{"formula": "anatase (titanium(IV) oxide)", "case": "Bi_Ti defect, spin-polarized, total moment 0 μB at charge state +1 and 1 μB at charge state 0", "xc": "HSE06", "remark": "one charge is never the lowest (negative U); such barriers missed their lab check, and real ones can be far lower", "classical electron capture barrier at charge +1 from the configuration coordinate diagram [eV]": 0.02, "Marcus barrier height for electron trapping at the defect with charge +1 [eV]": 0.02}
{"formula": "HfZrO4 (hafnium zirconate)", "sg": "Pc, #7", "case": "N_O defect, O site, 2 Hf + 2 Zr neighbours at a mean 2.19 Å, net moment 1 μB at charge +6 and 0 μB at charge +5", "xc": "r2SCAN", "remark": "it has rearranged away from the named sites; one charge is never the lowest (negative U); an unsure charge correction; one charge would lose its carrier to a band; a lower structure may be missing; the host also self-traps holes; such barriers missed their lab check, and real ones can be far lower", "height of the crossing point above the initial-state minimum in the configuration coordinate diagram, hole capture at q = +5 [eV]": 0.58}
{"formula": "diffusion of the pair of substitutional B and a vacancy on Si sites along the (114)[1-10] symmetric tilt grain boundary in C11b WSi2", "xc": "RPBE", "remark": "not checked against measurements", "point-defect segregation energy from bulk WSi2 (negative if exothermic) [eV]": -2.73}
{"formula": "bare Pd(111)", "case": "N atom (in NH2; bonded to 2 H, and to 2 Pd of the surface; one of 2 alike) of the adsorbed product of the step N2H4 → NH2* + NH2* (N2H4 dissociates at its N-N bond), coverage 0.95 per nm²", "xc": "PBEsol ΔSCF on r2SCAN+rVV10 geometries", "remark": "not checked against measurements; the product may have lower forms", "vacuum-referenced N 1s binding-energy shift (work function of the adsorbate-free surface added) vs. gas-phase N2H4 (N bonded to 2 H and N) [eV]": -2.68}
{"formula": "a bilayer of boron phosphide on MoSSe (S-Mo-Se from the bottom) in AbA Ca stacking", "case": "sites lettered from the bottom, anions in capitals, strained to a common lattice", "xc": "optB86b-vdW", "remark": "not checked against measurements", "VB edge position relative to E_vac on the upper side [eV]": -5.171, "energy of the conduction band bottom with the top-side vacuum level set to zero [eV]": -4.359}
{"formula": "cubic Y2O3", "sg": "Ia-3", "case": "N on O's site next to N on O's site, charge -1, spin 1/2, about C2 symmetry, nucleus: O with 4 Y at 2.28 to 2.32 Å, 4.59 Å from the atom with the most spin, mean of 2 alike", "xc": "HSE06", "remark": "this charge is never the stable one", "¹⁷O principal hyperfine coupling constant (smallest in magnitude) [MHz]": -2.52, "intermediate-magnitude principal value of the ¹⁷O hyperfine tensor [MHz]": -2.54, "largest-magnitude principal value of the ¹⁷O hyperfine tensor [MHz]": -7.01, "core contribution to the ¹⁷O Fermi contact term [MHz]": 1.19}
{"formula": "VSi2 (vanadium disilicide)", "sg": "P6222, #180", "case": "C_i defect, CH4 and H2 partial pressures of 1 bar each, compound formation neglected", "xc": "r2SCAN", "remark": "not checked against measurements", "log₁₀ solubility of C (C/host atomic ratio) at 100 °C": -44.9, "log₁₀ solubility of C (C/host atomic ratio) at 400 °C": -22.7, "log₁₀ solubility of C (C/host atomic ratio) at 800 °C": -12.2}
{"formula": "free-standing (101)-oriented anatase TiO2 film (I41/amd, 6 cation layers thick)", "case": "bare 2×1 supercell of 39 Å² with 1 Y substituting for Ti and 1 interstitial H, dopants in cation layer 2 from the surface", "xc": "one-shot HSE06 on r2SCAN+rVV10 orbitals and geometries", "remark": "not checked against measurements", "solution energy (taking up bixbyite Y2O3 and H2O and giving off rutile TiO2) [eV per Y]": 0.617}
{"formula": "wurtzite ZnO", "sg": "P63mc", "case": "S on O's site next to a vacancy of O, net spin 1 μB at charge +1 and 0 μB at charge 0", "xc": "HISS", "remark": "one charge is never the lowest (negative U); such values missed their lab check", "vertical emission energy for radiative electron capture at charge state +1 [eV]": 0.21, "E_abs for electron photoemission to the conduction band from q = 0 (vertical) [eV]": 2.61, "vertical emission energy for radiative capture of a hole by the defect in charge state 0 [eV]": 0.85, "vertical valence-band-to-defect transition energy, initial charge +1 [eV]": 3.25}
{"formula": "the gas-phase ion-pair formation e⁻ + ScEt3 → ScEt2⁺ (rearranged) + C2H5⁻ + e⁻", "xc": "B2GP-PLYP-D3(BJ)//ωB97X-D3(BJ)", "remark": "not checked against measurements", "minimum energy thermochemically required for the reaction at 0 K [eV]": 8.52}
{"formula": "amorphous In-Ga-O with In:Ga = 3:1", "case": "O atom (bonded to 3 In and 1 Ga; 2.92 Å from the defect) at an O vacancy (charge +2; the missing O was bonded to 3 In and 1 Ga; nearest metals In at 2.1 Å, Ga at 2.4 Å, In at 2.5 Å, In at 2.7 Å and Ga at 3.3 Å)", "xc": "LAK on r2SCAN geometries", "remark": "such values missed their lab check; a learned potential made the glass", "¹⁷O quadrupolar coupling constant C_Q [MHz]": 1.87}
{"formula": "amorphous In-Ga-O with In:Ga = 1:2", "case": "In atom (bonded to 6 O; 3.23 Å from the defect) at interstitial H (charge -1; as a hydroxyl; nearest metals Ga at 2.4 Å, Ga at 2.5 Å, Ga at 2.7 Å, Ga at 2.8 Å and In at 3.2 Å)", "xc": "LAK on r2SCAN geometries", "remark": "such values missed their lab check, which had only other elements; a learned potential made the glass; it may ionize in a larger cell; metals trap two of the electrons, and in HSE06 such forms are almost never as stable as charge +1", "¹¹⁵In quadrupolar coupling constant C_Q [MHz]": 144}
{"formula": "reaction Ir(cod)(Cp)* + H* → Ir(cod)* + CpH* on Ir(100)", "case": "cod: 1,5-cyclooctadiene", "xc": "rev-vdW-DF2", "remark": "this method missed its lab check; the path may rise further; only an estimate, as no saddle converged", "activation energy relative to the separately adsorbed reactants [eV]": 0.41}
{"formula": "β polymorph of Ga2O3 (C2/m) with 6.3×10²⁰ titanium atoms per cm³ in place of 1.67% of its gallium atoms", "case": "periodic array of neutral dopants, site beside 6 O, at the undoped r2SCAN lattice", "xc": "r2SCAN", "remark": "the same calculation in HSE06 missed its lab check; dopant states pin the Fermi level, so the carrier count is an estimate", "relative change in optical effective mass due to spin-orbit coupling for the undoped host with rigid bands at the same electron density [%]": 0.0}
{"formula": "one Re atom on free-standing monolayer GaS with one S vacancy in the upper face", "case": "where it lands from above, in a periodic sheet of 63 atoms", "xc": "HSE06+rVV10 on r2SCAN+rVV10 geometries", "absolute HOMO level on the vacuum scale, atom side [eV]": -6.49, "lowest unoccupied eigenvalue aligned to the electrostatic vacuum potential on the atom's side [eV]": -3.91}
{"formula": "α-quartz SiO2(10-10) with 7.6 vicinal silanols per nm², after adsorbing 1.5 HF per nm²", "case": "reaction HF(g) → HF(surface, split or whole), 1.31 nm² surface cell", "xc": "rev-vdW-DF2//r2SCAN+rVV10", "remark": "not checked against measurements", "ΔE_r averaged over coverage from 0 to this value [eV]": -0.69, "incremental reaction energy, averaged from 0.8 per nm² up to this coverage [eV]": -0.65}